Computed values

We ran hybrid DFT (HSE06) on NbMnIn in P63/mmc and found that its calculated bandgap is 0.00 eV.